Calculated properties

According to r²SCAN+rVV10, I4/mmm HfH2(101) on Pca21 ZrO2(100) (remark: this method failed a lab check: work of separation) has a work of separation per unit area of 1.92 J/m².
According to r²SCAN+rVV10, P63/mmc Ti(0001) on P-6m2 NbN(10-11) has a work of separation per unit area of 4.17 J/m², a shortest interatomic distance across the interface of 2.20 angstrom and a ΔΦ (Ti relative to NbN) of 1.05 eV.
According to r²SCAN+rVV10, hexagonal CuAlO2(11-20) with a rhombohedral CaCO3(10-11) overlayer has a work of separation per unit area of 0.922 J/m², a shortest interatomic distance across the interface of 1.86 angstrom and an interface dipole of -1.41 eV.
At the r²SCAN+rVV10 level, cubic CaTe(100) with a cubic Co(111) overlayer (remark: this method failed a lab check: work of separation) shows a work of separation per unit area of 1.35 J/m².
According to r²SCAN+rVV10, rhombohedral Sb2TeSe2(0001) with a cubic Xe(111) overlayer has a work of separation per unit area of 0.191 J/m², a shortest interatomic distance across the interface of 4.37 angstrom and an interface dipole of 0.0894 eV.
At the r²SCAN+rVV10 level, rhombohedral CsICl2(12-32) with a trigonal CaI2(0001) overlayer shows a work of separation per unit area of 0.132 J/m², a shortest interatomic distance across the interface of 3.03 angstrom and an interface dipole of 0.234 eV.
According to r²SCAN+rVV10, Fm-3m Rh(100) on Cmcm Gd3NbO7(010) (remark: this method failed a lab check: work of separation) has a work of separation per unit area of 1.30 J/m².
At the r²SCAN+rVV10 level, hexagonal AgCoO2(0001) with a hexagonal Na3P(0001) overlayer shows a work of separation per unit area of 2.66 J/m², a shortest interatomic distance across the interface of 2.20 angstrom and an interface dipole of -1.87 eV.
According to r²SCAN+rVV10, cubic ZnSe(100) with a cubic SrTiO3(100) overlayer, fit 2 has a work of separation per unit area of 1.13 J/m², a shortest interatomic distance across the interface of 1.92 angstrom and an interface dipole of -0.311 eV.
At the r²SCAN+rVV10 level, cubic Bi4Si3O12(110) with a hexagonal TaB2(10-11) overlayer (remark: this method failed a lab check: work of separation) shows a work of separation per unit area of 1.03 J/m².
According to r²SCAN+rVV10, P-43n Ag3PO4(110) on F-43m TiPtSn(110) has a work of separation per unit area of 2.22 J/m², a shortest interatomic distance across the interface of 1.87 angstrom and an interface dipole of 0.737 eV.
At the r²SCAN+rVV10 level, tetragonal SrHCl(001) with a hexagonal Zr3Al3C5(0001) overlayer (remark: this method failed a lab check: work of separation) shows a work of separation per unit area of 0.500 J/m².
According to r²SCAN+rVV10, cubic Na2Te(110) with a tetragonal CaO2(001) overlayer has a work of separation per unit area of 0.551 J/m², a shortest interatomic distance across the interface of 2.00 angstrom and an interface dipole of -0.133 eV.
At the r²SCAN+rVV10 level, hexagonal InN(10-10) with a cubic Fe3Si(111) overlayer (remark: this method failed a lab check: work of separation) shows a work of separation per unit area of 2.94 J/m².
At the r²SCAN+rVV10 level, rhombohedral Sr2NBr(0001) with a cubic ThN(111) overlayer, fit 3 (remark: this method failed a lab check: work of separation) shows a work of separation per unit area of 0.944 J/m².
At the r²SCAN+rVV10 level, rhombohedral YOF(0001) with an orthorhombic ThS2(001) overlayer shows a work of separation per unit area of 0.619 J/m², a shortest interatomic distance across the interface of 2.27 angstrom and an interface dipole of 1.27 eV.
At the r²SCAN+rVV10 level, P-3m1 Ho2O2Se(0001) on R-3m Bi2Te3(0001) shows a work of separation per unit area of 0.323 J/m², a shortest interatomic distance across the interface of 3.22 angstrom and an interface dipole of 0.0885 eV.
According to r²SCAN+rVV10, orthorhombic Ca3VN3(100) with a tetragonal CaWO4(001) overlayer has a work of separation per unit area of 0.617 J/m², a shortest interatomic distance across the interface of 2.47 angstrom and an interface dipole of 1.14 eV.
At the r²SCAN+rVV10 level, W(100) [Pm-3n] with a tetragonal InBi(001) overlayer shows a work of separation per unit area of 2.56 J/m², a shortest interatomic distance across the interface of 2.88 angstrom and a ΔΦ (InBi relative to W) of -0.532 eV.
According to r²SCAN+rVV10, tetragonal AgIn5Se8(001) with a cubic BaSnO3(100) overlayer has a work of separation per unit area of 0.721 J/m², a shortest interatomic distance across the interface of 2.39 angstrom and an interface dipole of 0.328 eV.
At the r²SCAN+rVV10 level, cubic PrCd(100) with a cubic Na(110) overlayer shows a work of separation per unit area of 1.08 J/m², a shortest interatomic distance across the interface of 3.01 angstrom and a ΔΦ (Na relative to PrCd) of -1.02 eV.
At the r²SCAN+rVV10 level, cubic LiF(100) with an orthorhombic Sr2Ta2O7(010) overlayer shows a work of separation per unit area of 0.406 J/m², a shortest interatomic distance across the interface of 2.11 angstrom and an interface dipole of 0.713 eV.
At the r²SCAN+rVV10 level, hexagonal ZnO(10-10) with a tetragonal CaMoO4(101) overlayer shows a work of separation per unit area of 0.945 J/m², a shortest interatomic distance across the interface of 2.00 angstrom and an interface dipole of -1.16 eV.
At the r²SCAN+rVV10 level, tetragonal Ga2AsP(100) [zincblende (110)] with a rhombohedral Ca2PI(10-11) overlayer shows a work of separation per unit area of 0.508 J/m², a shortest interatomic distance across the interface of 2.32 angstrom and an interface dipole of -1.22 eV.
At the r²SCAN+rVV10 level, trigonal BaMg2Sb2(0001) with an orthorhombic Pd3Te2(110) overlayer (remark: this method failed a lab check: work of separation) shows a work of separation per unit area of 1.23 J/m².
According to r²SCAN+rVV10, tetragonal Ti3Ge(110) with a cubic Na(110) overlayer, fit 4 has a work of separation per unit area of 1.05 J/m², a shortest interatomic distance across the interface of 2.94 angstrom and a ΔΦ (Na relative to Ti3Ge) of -0.834 eV.
According to r²SCAN+rVV10, monoclinic Ta2O5(100) with an orthorhombic Ca2SnO4(010) overlayer has a work of separation per unit area of 1.59 J/m², a shortest interatomic distance across the interface of 1.97 angstrom and an interface dipole of -3.17 eV.
At the r²SCAN+rVV10 level, cubic Al(100) with a cubic LaTe(100) overlayer shows a work of separation per unit area of 1.24 J/m², a shortest interatomic distance across the interface of 3.08 angstrom and a ΔΦ (LaTe relative to Al) of -1.48 eV.
According to r²SCAN+rVV10, orthorhombic BaAg2(011) with a cubic Cr3Si(100) overlayer, fit 4 has a work of separation per unit area of 1.92 J/m², a shortest interatomic distance across the interface of 2.61 angstrom and a ΔΦ (Cr3Si relative to BaAg2) of 2.37 eV.
According to r²SCAN+rVV10, orthorhombic CaTiO3(010) with a cubic ZnSe(110) overlayer, fit 4 has a work of separation per unit area of 0.484 J/m², a shortest interatomic distance across the interface of 1.96 angstrom and an interface dipole of 2.02 eV.
At the r²SCAN+rVV10 level, cubic TiC(100) with a tetragonal Pt3Ge(211) overlayer, fit 2 shows a work of separation per unit area of 3.00 J/m², a shortest interatomic distance across the interface of 2.03 angstrom and a ΔΦ (Pt3Ge relative to TiC) of 0.567 eV.
At the r²SCAN+rVV10 level, W(100) [Im-3m] with a cubic YMg(110) overlayer, fit 4 shows a work of separation per unit area of 4.05 J/m², a shortest interatomic distance across the interface of 2.86 angstrom and a ΔΦ (YMg relative to W) of -0.636 eV.